Calculated properties

## defect complex of an oxygen vacancy and an added hydrogen atom near the a-Al2O3/a-In3GaZn2O8 heterointerface, d_int = 0.6 Å (in a-In3GaZn2O8, from interface #2)
HSE06 results
remark: one site in one model; the glass itself may hold the carrier; the passivant doesn't stay bonded at the defect; this method missed its lab check
transition level above valence band of amorphous In3GaZn2O8 (+3/+1): 2.16 eV